{"compound": "diamond cubic Si", "system": "Zn_Si-Se_Si associate, q = 0", "method": "r²SCAN", "remark": "such values missed their lab check; one k-point can split like atoms by about 0.3 eV; the frozen core may make Si's shifts 10 to 20% too large", "initial-state Si 2p binding-energy shift from the perfect crystal (mean over 3 atoms 2.9 Å from the defect's centre) [eV]": -0.72, "initial-state Si 2p binding-energy shift from the perfect crystal (mean over 3 atoms 3.1 Å from the defect's centre) [eV]": 0.92, "initial-state Si 2p binding-energy shift from the perfect crystal (mean over 2 atoms 4.0 Å from the defect's centre) [eV]": 0.15, "initial-state Si 2p binding-energy shift from the perfect crystal (mean over 3 atoms 4.8 Å from the defect's centre) [eV]": -0.19, "initial-state Si 2p binding-energy shift from the perfect crystal (mean over 3 atoms 5.0 Å from the defect's centre) [eV]": 0.18}
{"compound": "beta-Si3N4", "space_group": "P63/m", "system": "Cd on Si's site, charge -2", "method": "r²SCAN", "remark": "such values missed their lab check; the frozen core may make Si's shifts 10 to 20% too large", "initial-state Si 2p binding-energy shift from the perfect crystal (mean over 2 atoms 3.0 Å from the defect's centre, the lower in value of 2 sorts there) [eV]": -1.48, "initial-state Si 2p binding-energy shift from the perfect crystal (one atom 3.0 Å from the defect's centre, the higher in value of 2 sorts there) [eV]": -1.40, "initial-state Si 2p binding-energy shift from the perfect crystal (mean over 2 atoms 3.1 Å from the defect's centre) [eV]": -1.39, "initial-state Si 2p binding-energy shift from the perfect crystal (mean over 3 atoms 3.2 Å from the defect's centre) [eV]": -1.46}